Calculated properties

DyCrO4 in I41/amd, no. 141 was studied in r2SCAN+U (remark: 4f levels left out), where its calculated energy gap Eg of the lithium-filled host equals 1.87 eV. Within r2SCAN+U, FeInF6 in R-3 is found to have a calculated energy gap Eg of the lithium-filled host of 1.98 eV.